Calculated properties

NaNbO2S in P4/mmm, at 10 GPa by PBEsol (remark: doubtful) → mh* (harmonic average over directions) 0.209 mₑ
SiO2 in P6222, uniaxial strain ∥ [1-100]: -3% by PBEsol (remark: doubtful) → mh* (harmonic average over directions) 2.401 mₑ
Hf2Zr2SnS10 in P-3m1, +0.75% biaxial strain in the (0001) plane by PBE+D3(BJ) → mh* (harmonic average over directions) 0.674 mₑ, strain-induced change in total energy 1.080 meV atom⁻¹, half-trace of the in-plane stress tensor (compression negative) 1.208 GPa
Mg3Al2N4 in C2/c, +2.4% uniaxial strain along [100], other dimensions held by LDA → mh* (harmonic average over directions) 1.882 mₑ
Al4N3P in P-6m2 by PBEsol+D3(BJ) (remark: doubtful: it relaxed to a cell whose proportions differ from the given one's by over 8%) → mh* (harmonic average over directions) 1.348 mₑ
SrBa2F6 in P-3m1, shear strain of +1.12% between the [0001] and [11-20] directions by PBEsol (remark: doubtful) → mh* (harmonic average over directions) 5.445 mₑ
Cs2RbTaO8 in I-42m by PBE (remark: doubtful) → mh* (harmonic average over directions) 4.879 mₑ
ordered GaTe0.25Se0.25S0.5, 2D sheet, biaxial in-plane strain ε = +4% by r2SCAN (remark: doubtful) → mh* (harmonic average over directions) 1.498 mₑ
ordered Ga0.2Al0.8Sb in Cm, -1.2% isotropic strain within the (100) plane by LDA → mh* (harmonic average over directions) 0.132 mₑ
ordered Cd0.75Zn0.25Te0.5Se0.5 in Pm by PBE+D4 → mh* (harmonic average over directions) 0.158 mₑ
Cd2HgSeTe2 in P3m1 by revPBE+D3(BJ) (remark: doubtful: the gap is so narrow that the bands may be inverted) → mh* (harmonic average over directions) 0.077 mₑ
AlGa2As3 in I-4m2 by r2SCAN → mh* (harmonic average over directions) 0.173 mₑ
Hf3ZrSe8, sheet, +3% uniaxial strain along a shortest lattice vector by r2SCAN → mh* (harmonic average over directions) 0.200 mₑ
KScTi2O6 in Amm2 by r²SCAN+D3(BJ) → mh* (harmonic average over directions) 1.610 mₑ
YGa3O6 in R3, -1% biaxial strain in the (0001) plane by r²SCAN+D3(BJ)-ATM (remark: doubtful) → mh* (harmonic average over directions) 2.677 mₑ
YGa4AlN6 in Cm by PBEsol → mh* (harmonic average over directions) 1.487 mₑ
Janus SnSSe in P3m1 by MS2 → mh* (harmonic average over directions) 0.710 mₑ
ordered Pb4CdS2.5Te2.5 in Cm, uniaxial strain ∥ [100]: +1% by PBE (remark: doubtful) → mh* (harmonic average over directions) 0.576 mₑ
Ti3SiO8 in Cmmm, shear strain of +1.2% between the [010] and [100] directions by PBEsol → mh* (harmonic average over directions) 2.302 mₑ, strain-induced change in total energy 0.233 meV atom⁻¹, shear stress τ 0.647 GPa
ordered Mo0.25W0.75S0.5Se1.5, 2D sheet, biaxial in-plane strain ε = +2% by PBEsol (remark: doubtful) → mh* (harmonic average over directions) 0.453 mₑ
BeCd4Zn3O8 in Pm by r²SCAN+D4 → mh* (harmonic average over directions) 0.509 mₑ
ordered In0.5Ga1.5O3 in R3, +3% equibiaxial strain in (0001), other strain components zero by LDA (remark: doubtful) → mh* (harmonic average over directions) 1.737 mₑ, strain-induced change in total energy 28.75 meV atom⁻¹
ordered Mg0.6Zn0.4O in R-3m, 4 GPa by LDA → mh* (harmonic average over directions) 1.157 mₑ
ordered YSc0.5In0.5N2 in I-4m2, +4.5% isotropic strain within the (001) plane by PBE (remark: doubtful) → mh* (harmonic average over directions) 0.355 mₑ